First-principles data

According to r2SCAN+rVV10, the band of the bend of GeH bonded to three Si (2 modes per cell) at the reacting site after the step AsH3(g) → AsH2* + H* (at the two atoms of one dimer (bare Si and bare Ge)) on bare Si(001)-2×1 (computational cell 2.4 nm² in area) (remark: the product may have lower forms) has a harmonic wavenumber of the band's lowest mode of 563 cm-1 and a harmonic wavenumber of the band's highest mode of 572 cm-1.

According to r2SCAN+rVV10, the band of the symmetric N-C stretch of CH3 bonded to N (mixed with the rock of CH3 bonded to N; 2 modes per cell) at the reacting site before the step O-Hf(C5H5)(NMe2)2* → O-HfH(C5H5)(NMe2)* + MeN=CH2 (earlier: HfCp(NMe2)3 binds at O-H and loses NMe2 as HNMe2) on hydroxylated α-cristobalite SiO2(101) (single silanols, 4.9 OH/nm²) (computational cell 1.6 nm² in area) (remark: such values missed their lab check in r2SCAN+rVV10) has a harmonic wavenumber of the band's lowest mode of 937 cm-1, a harmonic wavenumber of the band's highest mode of 963 cm-1, a harmonic wavenumber (as seen by a field normal to the surface) of 938 cm-1 and a harmonic wavenumber (as seen by a field parallel to the surface) of 948 cm-1.